First-principles data

* SrMg3Pt (P21/m): DFT-r2SCAN imaginary part of the interband dielectric function at 3 eV 5.6, imaginary part of the interband dielectric function at 5 eV 2.7
* Mg8Pd (I4/mmm): DFT-r2SCAN imaginary part of the interband dielectric function at 0.5 eV 75, imaginary part of the interband dielectric function at 0.75 eV 39, imaginary part of the interband dielectric function at 1 eV 57, imaginary part of the interband dielectric function at 1.25 eV 63, imaginary part of the interband dielectric function at 1.5 eV 48, imaginary part of the interband dielectric function at 2 eV 17
* BaCuBi (P63/mmc): r2SCAN+rVV10 imaginary part of the interband dielectric function at 3 eV 8.6, imaginary part of the interband dielectric function at 5 eV 8.2
* Ca3Pd8Ag (R3m): DFT-r2SCAN imaginary part of the interband dielectric function at 3 eV 9.5, imaginary part of the interband dielectric function at 5 eV 5.0
* AuTi5N4 (R-3m): DFT-r2SCAN imaginary part of the interband dielectric function at 3 eV 5.7, imaginary part of the interband dielectric function at 5 eV 7.2
* NpIn3 (Pm-3m): DFT-r2SCAN imaginary part of the interband dielectric function at 0.5 eV 83, imaginary part of the interband dielectric function at 0.75 eV 46, imaginary part of the interband dielectric function at 1 eV 34, imaginary part of the interband dielectric function at 1.25 eV 36, imaginary part of the interband dielectric function at 1.5 eV 41, imaginary part of the interband dielectric function at 2 eV 28
* AgSb4Se7 (P-3m1): r2SCAN+rVV10 imaginary part of the interband dielectric function at 3 eV 30, imaginary part of the interband dielectric function at 5 eV 4.0
* YZn4 (Cmcm): DFT-r2SCAN imaginary part of the interband dielectric function at 3 eV 13, imaginary part of the interband dielectric function at 5 eV 8.0
* Cu3Ag (P-1): DFT-r2SCAN imaginary part of the interband dielectric function at 3 eV 6.0, imaginary part of the interband dielectric function at 5 eV 4.9
* Ba2Ag3ZnAl4 (P-4m2): DFT-r2SCAN imaginary part of the interband dielectric function at 0.5 eV 49, imaginary part of the interband dielectric function at 0.75 eV 36, imaginary part of the interband dielectric function at 1 eV 33, imaginary part of the interband dielectric function at 1.25 eV 27, imaginary part of the interband dielectric function at 1.5 eV 23, imaginary part of the interband dielectric function at 2 eV 15
* PuSe (R-3m): DFT-r2SCAN imaginary part of the interband dielectric function at 3 eV 4.5, imaginary part of the interband dielectric function at 5 eV 4.6
* Ca3Rh4P4 (I-43m): DFT-r2SCAN imaginary part of the interband dielectric function at 3 eV 9.6, imaginary part of the interband dielectric function at 5 eV 6.0